gas-phase dissociation TeCl(NHtBu)⁻ → TeCl + NHtBu⁻ by ωB97M-V//ωB97X-D3(BJ) (remark: not checked against measurements) -> ΔE_diss(0 K) 2.95 eV
reaction Rh(acac)(CO)2* → Rh(acac)(CO)* + CO* on Rh(211) precovered with 1.7 acac per nm², 1.78 nm² cell, acac: acetylacetonate by RPBE//rev-vdW-DF2 (remark: any barrier to entering the layer is left out) -> apparent activation energy relative to the gas-phase reactant 0.36 eV
Si(OEt)4 adsorbed on amorphous HfO2 with 6.7 F per nm², non-dissociative adsorption, θ = 0.84 nm⁻² by r2SCAN+rVV10 (remark: one small patch, and a learned potential made the glass; the surface is metastable, as it has a lower form) -> net Bader charge of the adsorbate 0.11 e, shift in the local vacuum level above the surface upon adsorption -1.41 eV
Sn substituted for a single top-layer N atom at the (100) face of TiN, tin relaxes away from the ideal site by BEEF-vdW on rescaled rev-vdW-DF2 geometries (remark: the same calculation in rev-vdW-DF2 missed its lab check on pure metals) -> substitution energy (Sn taken from solid α-Sn, N returned to gaseous NH3 minus 3/2 H2) 1.61 eV, impurity segregation energy, E(this site) − E(same site type 4.3 Å deep) -9.09 eV
non-crystalline In–Ga–Zn oxide with [In]:[Ga]:[Zn] = 2:3:1, In atom (neighbours O at 2.11, 2.16, 2.17, 2.17, 2.27 and 2.36 Å; nearest metal In at 3.02 Å; 4.2 Å from the defect) at an O vacancy holding one H (charge 0; as H on metal; the missing O was bonded to 1 In and 2 Ga; nearest metals Ga at 1.7 Å, In at 2.2 Å, Ga at 2.4 Å, Ga at 3.4 Å and Ga at 3.8 Å) by r²SCAN (remark: a learned potential made the glass; this form is never the stable one in HSE06) -> spin-up minus spin-down s-electron count in the atomic PAW sphere 0.003 electrons, p contribution to the atom's net spin in its projector augmented-wave (PAW) sphere 0.002 electrons, d component of the site-projected spin magnetisation (PAW sphere) 0.001 electrons
hexagonal Ru (space group P6₃/mmc), adsorbed atomic P on the (0001) surface, unreconstructed, B step (close-packed, triangular microfacet) on vicinal (011̄9), mean terrace width 10.5 Å, alternating A and B steps, one P per 8.1 Å of step, P at the step bonded to 1 Ru of the step foot, 2 Ru of the terrace and 2 Ru of the step edge by RPBE on rescaled PBEsol geometries (remark: not checked against measurements) -> relative energy ΔE with respect to the most favorable terrace site -0.30 eV
layered hexagonal AlN alloyed with Zn and Ti (8.33% and 8.33% of the cation sublattice, respectively), flat layers imposed, -2% biaxial strain relative to the wurtzite phase's (0001) plane, one Al₄₀Zn₄Ti₄N₄₈ SQS cell by HSE06 on r2SCAN+rVV10 geometries (remark: this method missed its lab check) -> computed E_g (counting any defect levels) 2.4 eV
otherwise clean silicon (001)-(2×1) surface, reaction SiHCl2* → SiHCl* + Cl* (decomposition of an adsorbed fragment; the group's Cl moves to a surface Si atom that is bonded to its site, and its Si atom bonds to a surface Si atom that is bonded to its site) at neighbouring atoms of two dimers in one row (Si-SiHCl2 and Si-H), surface supercell of 2.36 nm² by r2SCAN+rVV10 (remark: not checked against measurements; the reference surface isn't in its lowest form; the reference surface relaxed to a lower form) -> net energy change on reaction, ΔE 0.07 eV, ΔE_rxn, product at the best site found -0.81 eV
amorphous form of Ga₂O₃, Ga atom (bonded to 4 O; 3.80 Å from the defect) (the lower in coupling of 2 such) at interstitial H (charge +1; as a hydroxyl; nearest metals Ga at 2.4 Å, Ga at 2.4 Å, Ga at 2.5 Å, Ga at 2.5 Å and Ga at 2.6 Å) by HSE06 on r2SCAN geometries (remark: such values missed their lab check; a learned potential made the glass) -> NQCC C_Q for Ga-71 14.4 MHz
amorphous Ga-Zn oxide (Ga:Zn = 1:5), O atom (bonded to 1 Ga and 2 Zn; 3.02 Å from the defect) at an O vacancy holding one H (charge -1; as H on metal; the missing O was bonded to 4 Zn; nearest metals Zn at 1.6 Å, Zn at 1.7 Å, Zn at 1.7 Å, Zn at 2.2 Å and Zn at 3.5 Å) by r²SCAN (remark: such values missed their lab check; a learned potential made the glass; metals trap two of the electrons, and in HSE06 such forms are almost never as stable as charge +1; the sign means little, as η is near 1) -> ¹⁷O quadrupolar coupling constant C_Q 3.43 MHz, quadrupole asymmetry parameter η 0.94
cobalt substituted on a Ti site at the CSL interface between C54-type TiSi₂(001) and Ta-terminated WC-type TaN(0001), 1 solute per 1.38 nm², 7:19 surface-cell coincidence, twist 4.2°, TaN strain -1.2% and -1.8%, axes set so that a < b < c by RPBE (remark: not checked against measurements; an idealized interface, with no sites tried inside the TaN; may depend strongly on the coverage) -> energy change on moving the solute from a substitutional site in bulk TiSi₂ to the most stable segregation site -1.45 eV
β-Si₃N₄(0001) slab with 6.0 NH₂ and 6.0 NH surface sites per nm², reaction Si-N-H* + Ti(NMe2)4 → Si-N-Ti(NMe2)3* + HNMe2 (next cycle's ligand exchange; following N-H* + SiCl4 → N-SiCl3* + HCl and then N-SiCl3* + NH3 → N-SiCl2(NH2)* + HCl and then N-SiCl2(NH2)* + NH3 → N-SiCl(NH2)2* + HCl and then N-SiCl(NH2)2* + NH3 → N-Si(NH2)3* + HCl; the grafted Si is bonded to one NH of the surface), simulation cell of area 1.50 nm² by RPBE//r2SCAN+rVV10 (remark: r2SCAN+rVV10 missed its lab check on barriers; includes a rearrangement after desorption) -> overall energy barrier including desorption (largest rise from any state to a subsequent one) 1.61 eV
(OH + H)/Si₀.₅Ge₀.₅(100) (one Si–OH and one Ge–H per dimer, alternate sides of the row), etch step (*GeH)(*Si)2Si(OH) + HF(g) → (*GeH)(*Si)2SiF + H2O(g) (HF replacing OH), Si site, nearest neighbors before the step: O 1.66 Å, Si 2.35 Å, Si 2.36 Å, Ge 2.47 Å, bond broken: 1.66 Å, cell area: 1.22 nm² by r2SCAN+rVV10 (remark: its k-points omit Γ, so the gap may be too wide; one random arrangement of the alloy) -> vacuum-referenced highest occupied eigenvalue of the slab prior to the step -4.73 eV, lowest unoccupied orbital energy of the initial slab on the absolute vacuum scale -3.24 eV, highest occupied orbital energy ε_HOMO of the slab relative to E_vac (post-step, any volatile product removed) -4.91 eV
the aqueous reaction SiF3(AsH2) + H2O2 → SiF3(OAsH2) + H2O, undissociated molecules at 1 mol/L in pure water, no explicit solvent by r2SCAN-D4/SMD//B3LYP-D4 (remark: checked against only a few measurements) -> free energy of reaction ΔG_r (T = 25 °C) -379.8 kJ mol⁻¹
H-covered Ge(111) with one adatom bound to each topmost Ge, etch step (*Ge)GeH3 + HF(g) → *GeH + GeH3F(g) (HF breaking the last Ge-Ge back bond), in-plane cell area of 1.25 nm² by r2SCAN+rVV10 (remark: its k-points omit Γ, so the gap may be too wide) -> vacuum-referenced highest occupied eigenvalue of the slab prior to the step -4.68 eV, lowest unoccupied orbital energy of the initial slab on the absolute vacuum scale -3.19 eV, highest occupied orbital energy ε_HOMO of the slab relative to E_vac (post-step, any volatile product removed) -4.69 eV
rhombohedral AlLaO₃, N–Si complex (N_O–Si_Al), charge 0, atom: N with 1 Si at 1.79 Å, 1 Al at 1.95 Å and 4 La at 2.52 to 2.77 Å, part of the defect by PBEsol ΔSCF on r2SCAN geometries (remark: such values missed their lab check) -> N 1s core-level shift with respect to N_O in the -1 charge state 0.52 eV
an extra Rh atom in amorphous SiOₓ with x = 1.5, charge +1, mean over cells' lowest sites by r²SCAN (remark: this method missed its lab check; the glass is a bond-switching model) -> first-neighbour distance of the Rh atom 2.17 Å
trigonal Al₃Ni₂ (space group P3̄m1), free-standing 0.61 nm diameter [10-10] nanowire, 15 atoms per unit cell, composition Al₉Ni₆ by r²SCAN -> Fermi-level DOS per atom 0.239 states/(eV atom)
amorphous Y2O3, one triplet O2 molecule by rev-vdW-DF2 on r2SCAN+rVV10 geometries (remark: not checked against measurements; a learned potential made the glass; the search can miss sites where the gas takes an electron or reacts; in some cells counted from a lower form of the glass, or the gas is partly an ion, which semilocal DFT favours, or some of the gas's spin passes to the glass, or another electronic state may be lower) -> solution energy at the most stable site (relative to the free gas, negative if bound, median of 5 cells) 0.01 eV
substitutional As on the Ga site near the As-terminated In₀.₅Ga₀.₅As(001) surface covered with Al₂O₃, depth 5.4 Å in In₀.₅Ga₀.₅As from interface 2, the lower (001) In₀.₅Ga₀.₅As face, As-terminated, in contact with Al₂O₃, bonded to 4 As by HSE (remark: one site in one model; one charge is only metastable; not converged with the cell's size; this method missed its lab check) -> thermodynamic transition level ε(-1/-2) relative to the valence band maximum of amorphous Al₂O₃ 4.24 eV, thermodynamic transition level (-1/-2), energy below the conduction band minimum of amorphous Al₂O₃ 1.19 eV
α-cristobalite SiO₂(101) surface with 4.9 single silanol groups per nm², band of the antisymmetric C-H stretch of CH3 bonded to C (4 modes per cell) at the reacting site after the step O-SiMe3* + AlMe2(OiPr) → O-AlMe(OiPr)* + SiMe4 (earlier: SiMe3(NMe2) binds at O-H and loses NMe2 as HNMe2), simulation cell of 1.6 nm² by rev-vdW-DF2 (remark: the product may have lower forms) -> average length of the bonds undergoing the stretching vibration 1.102 Å
monoclinic As₂Te₃, substitutional Nb impurity at the As site (Nb_As), 4i Wyckoff site, 6 Te neighbours, mean distance 2.87 Å by r2SCAN+rVV10 -> shortest Nb–Te separation, defect charge +2 2.64 Å, displacement of Nb from the lattice site in charge state +2 0.05 Å, shortest Nb–Te separation, defect charge +1 2.77 Å, displacement of Nb from the lattice site in charge state +1 0.13 Å, shortest Nb–As separation, defect charge -2 2.60 Å, displacement of Nb from the lattice site in charge state -2 0.65 Å
amorphous In-Ga oxide (In:Ga = 1:1), O atom (of those within 4 Å) whose 1s level changes most at an O vacancy (charge 0) by LAK ΔSCF on r2SCAN geometries (remark: not checked against measurements; a learned potential made the glass; some sites may ionize in a larger cell; some sites aren't minima in HSE06; some sites include a lasting rearrangement of the glass) -> mean O 1s core-level binding-energy shift over 32 sites (relative to the O mean in the defect-free film) -0.07 eV, ΔBE(O 1s) relative to the O mean in the defect-free film (min of 32 sites) -0.93 eV, E_b(O 1s, highest of 32 sites) − E_b(O 1s, defect-free film mean) 1.20 eV, 1σ scatter in ΔE_B(O 1s) over 32 sites 0.51 eV, average O 1s binding energy shift of the 5 O atoms coordinated by 3 Ga, with respect to the O average in the defect-free film 0.85 eV, O 1s core-level shift (CLS) from the mean O 1s binding energy of the defect-free film, averaged over the 11 sites with 2 In and 1 Ga nearest neighbours -0.31 eV
amorphous ternary oxide containing indium and zinc in a mole ratio of 1 to 2, In atom (with a share of the trapped electrons; neighbours O at 2.06, 2.09 and 2.31 Å; nearest metal Zn at 2.56 Å; 3.11 Å from the defect) at interstitial H (charge -1; as a hydroxyl; nearest metals Zn at 2.5 Å, Zn at 2.7 Å, In at 2.8 Å, Zn at 2.8 Å and In at 3.1 Å) by LAK ΔSCF on r2SCAN geometries (remark: not checked against measurements; a learned potential made the glass; it may ionize in a larger cell; metals trap two of the electrons, and in HSE06 such forms are almost never as stable as charge +1; includes a lasting rearrangement of the glass; without the cell's charged background, about 0.2 eV higher per unit of positive charge) -> indium 3d core-level binding energy minus its mean value in the film without defects -0.98 eV